At the r2SCAN+rVV10 level, monoclinic Rb2Ge3P3 [C2/m] shows a mean energy of the filled phosphorus 3p states measured from the valence band edge of -2.55 eV. At the r2SCAN+rVV10 level, orthorhombic Cs2CuNbS4 [Fddd] shows a mean energy of the filled sulfur 3p states measured from the valence band edge of -2.35 eV. At the r2SCAN+rVV10 level, trigonal ordered SnI1.75Br0.25 [P3m1] shows a mean energy of the filled bromine 4p states measured from the valence band edge of -2.87 eV. According to r2SCAN+rVV10, orthorhombic PbBrCl (lead chlorobromide) [Pnma] has a mean energy of the filled chlorine 3p states measured from the valence band edge of -1.73 eV. At the r2SCAN+rVV10 level, cubic Fr2AuAsCl6 [Fm-3m] shows a mean energy of the filled chlorine 3p states measured from the valence band edge of -3.51 eV. According to r2SCAN+rVV10, KTlReBr6 [P-31c] has a mean energy of the filled rhenium 5d states measured from the valence band edge of -2.75 eV, a per-atom electron population of the occupied Br(4p) states of 5.4 and a mean energy of the filled bromine 4p states measured from the valence band edge of -2.17 eV. At the r2SCAN+rVV10 level, monoclinic KTl3In2I6 [C2/m] shows a mean energy of the filled indium 5s states measured from the valence band edge of -2.89 eV, a per-atom electron population of the occupied In(5p) states of 1.0, a per-atom electron population of the occupied I(5p) states of 5.3 and a mean energy of the filled iodine 5p states measured from the valence band edge of -2.16 eV. At the DFT-r2SCAN level, triclinic CaLa4Cu6S10 [P-1] shows a mean energy of the filled sulfur 3p states measured from the valence band edge of -3.43 eV. According to DFT-r2SCAN, orthorhombic Sr2ZnNpS5 [Cmc21] has a mean energy of the filled sulfur 3p states measured from the valence band edge of -1.94 eV. At the r2SCAN+rVV10 level, rhombohedral Ca3Y3AgTe8 [R-3m] shows a mean energy of the filled tellurium 5p states measured from the valence band edge of -2.94 eV. According to r2SCAN+rVV10, TlHg3Cl7 [C2/m] has a mean energy of the filled chlorine 3p states measured from the valence band edge of -2.07 eV. According to r2SCAN+rVV10, orthorhombic CrSbS3 (chromium antimony trisulfide) [Pnma] has a mean energy of the filled sulfur 3p states measured from the valence band edge of -3.16 eV. According to r2SCAN+rVV10, K3CmAs2S8 [C2/c] has a mean energy of the filled arsenic 4s states measured from the valence band edge of -12.89 eV, a per-atom electron population of the occupied As(4p) states of 2.7, a per-atom electron population of the occupied S(3p) states of 4.7 and a mean energy of the filled sulfur 3p states measured from the valence band edge of -1.92 eV. According to r2SCAN+rVV10, rhombohedral NaGa3Te5 [R32] has a mean energy of the filled tellurium 5p states measured from the valence band edge of -2.18 eV. According to r2SCAN+rVV10, Rb2Y2TiSe6 [C2/m] has a mean energy of the filled selenium 4p states measured from the valence band edge of -1.94 eV. According to r2SCAN+rVV10, monoclinic ordered K0.5Na0.5CeSe2 [P2/m] has a mean energy of the filled selenium 4p states measured from the valence band edge of -2.76 eV. At the r2SCAN+rVV10 level, orthorhombic KSn3As3 [Pnma] shows a mean energy of the filled arsenic 4s states measured from the valence band edge of -10.79 eV, a per-atom electron population of the occupied As(4p) states of 3.7 and a mean energy of the filled arsenic 4p states measured from the valence band edge of -2.96 eV. According to r2SCAN+rVV10, monoclinic AgSbS2 (silver antimony disulfide) [P21/m] has a mean energy of the filled sulfur 3p states measured from the valence band edge of -3.15 eV. At the r2SCAN+rVV10 level, orthorhombic CsGd2CuS4 [Cmcm] shows a mean energy of the filled copper 3d states measured from the valence band edge of -1.78 eV, a per-atom electron population of the occupied S(3p) states of 4.8 and a mean energy of the filled sulfur 3p states measured from the valence band edge of -2.85 eV. At the r2SCAN+rVV10 level, monoclinic Tl2Hg3Te4 [C2/c] shows a mean energy of the filled tellurium 5s states measured from the valence band edge of -10.85 eV, a per-atom electron population of the occupied Te(5p) states of 4.6 and a mean energy of the filled tellurium 5p states measured from the valence band edge of -2.06 eV. According to DFT-r2SCAN, tetragonal GdAgS2 [P41212] has a mean energy of the filled sulfur 3p states measured from the valence band edge of -2.83 eV. According to r2SCAN+rVV10, tetragonal BaZrSe2S [P4/mmm] has a mean energy of the filled sulfur 3p states measured from the valence band edge of -2.52 eV. According to r2SCAN+rVV10, monoclinic SrAgSbSe3 [P21/m] has a mean energy of the filled selenium 4p states measured from the valence band edge of -2.50 eV. According to r2SCAN+rVV10, orthorhombic AgInTeS [I212121] has a mean energy of the filled tellurium 5s states measured from the valence band edge of -10.92 eV, a per-atom electron population of the occupied Te(5p) states of 4.5, a mean energy of the filled tellurium 5p states measured from the valence band edge of -2.32 eV, a per-atom electron population of the occupied S(3p) states of 4.8 and a mean energy of the filled sulfur 3p states measured from the valence band edge of -3.13 eV. At the r2SCAN+rVV10 level, monoclinic K3PbS3 [C2/m] shows a mean energy of the filled sulfur 3p states measured from the valence band edge of -1.50 eV. According to r2SCAN+rVV10, monoclinic Cs3SnTe3 [C2/c] has a mean energy of the filled tellurium 5s states measured from the valence band edge of -9.89 eV, a per-atom electron population of the occupied Te(5p) states of 4.9 and a mean energy of the filled tellurium 5p states measured from the valence band edge of -1.09 eV. According to r2SCAN+rVV10, MgCdIn2Cl6 [P4mm] has a mean energy of the filled chlorine 3p states measured from the valence band edge of -2.17 eV. At the r2SCAN+rVV10 level, monoclinic Ba2U3S9 [C2/c] shows a mean energy of the filled sulfur 3p states measured from the valence band edge of -2.53 eV. According to r2SCAN+rVV10, monoclinic CsCaAsS4 [P21/m] has a mean energy of the filled sulfur 3p states measured from the valence band edge of -1.68 eV. According to r2SCAN+rVV10, monoclinic ordered K0.5Li1.5PaSe3 [C2/m] has a mean energy of the filled selenium 4p states measured from the valence band edge of -2.95 eV. According to r2SCAN+rVV10, monoclinic Na3Tl3AgCl8 [C2/m] has a mean energy of the filled chlorine 3p states measured from the valence band edge of -1.92 eV. According to r2SCAN+U+rVV10, Fe2SnBr6Cl2 [P-3] has a mean energy of the filled bromine 4p states measured from the valence band edge of -2.15 eV, a per-atom electron population of the occupied Cl(3p) states of 5.5 and a mean energy of the filled chlorine 3p states measured from the valence band edge of -1.95 eV.